Simulation summary

CCSD(T)//PBE0-D3(BJ) predicts that the gas-phase reaction RhF → Rh + F (remark: not checked against measurements; spin-orbit coupling is treated only roughly; a ground state's spin is unsure; the program warned about an electronic state) has a bond-breaking enthalpy at 298 K of 425.9 kJ/mol. r2SCAN-D4//PBE0-D3(BJ) predicts that the gas-phase reaction PH2(NH2) → PH2 + NH2 (remark: not checked against measurements) has a bond-breaking enthalpy at 298 K of 294.8 kJ/mol. r2SCAN-D4//PBE0-D3(BJ) gives the gas-phase reaction SiCl3(OPh) → SiCl3 + OPh (remark: not checked against measurements) a bond-breaking enthalpy at 298 K of 376.3 kJ/mol. CCSD(T)//PBE0-D3(BJ) predicts that the gas-phase reaction ZnCl(NEtMe) → Zn(NEtMe) + Cl has a bond-breaking enthalpy at 298 K of 452.5 kJ/mol. r2SCAN-D4//PBE0-D3(BJ) predicts that the gas-phase reaction WOF4 → WOF3 + F has a bond-breaking enthalpy at 298 K of 553.6 kJ/mol. ωB97M-V//PBE0-D3(BJ) gives the gas-phase reaction Se(NEt2)2 → Se(NEt2) + NEt2 (remark: not checked against measurements) a bond-breaking enthalpy at 298 K of 169.8 kJ/mol, a reaction Gibbs energy, ΔrG, at T = 298 K and p = 1 bar of 108 kJ/mol, a reaction Gibbs energy, ΔrG, at T = 500 K and p = 1 bar of 66 kJ/mol and a reaction Gibbs energy, ΔrG, at T = 700 K and p = 1 bar of 25 kJ/mol. PBE0-D3(BJ) gives the gas-phase reaction ZnH(OEt) → Zn(OEt) + H a bond-breaking enthalpy at 298 K of 324.4 kJ/mol and a reaction entropy at 298 K and 1 bar of 113 J/(mol K). CCSD(T)//PBE0-D3(BJ) gives the gas-phase reaction SiCl3(acac) → SiCl3 + acac (acac: acetylacetonato) (remark: not checked against measurements) a bond-breaking enthalpy at 298 K of 402.9 kJ/mol. ωB97M-V//PBE0-D3(BJ) gives the gas-phase reaction ZnH(iPr) → ZnH + iPr (remark: this method missed its lab check) a bond-breaking enthalpy at 298 K of 260.1 kJ/mol, a reaction Gibbs energy, ΔrG, at T = 298 K and p = 1 bar of 211 kJ/mol, a reaction Gibbs energy, ΔrG, at T = 500 K and p = 1 bar of 179 kJ/mol and a reaction Gibbs energy, ΔrG, at T = 700 K and p = 1 bar of 147 kJ/mol. CCSD(T)//PBE0-D3(BJ) predicts that the gas-phase reaction AsMe2(hmds) → AsMe2 + hmds (hmds: bis(trimethylsilyl)amido) (remark: not checked against measurements) has a bond-breaking enthalpy at 298 K of 298.6 kJ/mol. r2SCAN-D4//PBE0-D3(BJ) gives the gas-phase reaction GeMe(NMe2)3 → Ge(NMe2)3 + Me a bond-breaking enthalpy at 298 K of 277.4 kJ/mol. ωB97M(2)//PBE0-D3(BJ) gives the gas-phase reaction InMe2(Me-amd) → InMe2 + Me-amd (Me-amd: N,N'-dimethylacetamidinato) (remark: not checked against measurements) a bond-breaking enthalpy at 298 K of 363.6 kJ/mol.